Computed values

Formula, Theory, Remark, Result
fluorite-structured CaF₂ (111)/Pt (111) interface, r2SCAN+rVV10, this method failed a lab check: a work of adhesion's change between two substrates, reversible work per unit area to separate the interface into two free surfaces 0.510 J/m^2; work of adhesion (limited to the metal's work of cohesion) 0.507 J/m^2; wetting angle 139 degrees
cubic Rb₂S (111)/cuprite Cu₂O (111), r2SCAN+rVV10, -, work per unit area to separate the interface into two free surfaces 0.589 J/m^2; shortest film–substrate distance 2.14 Å; interfacial dipole energy -2.28 eV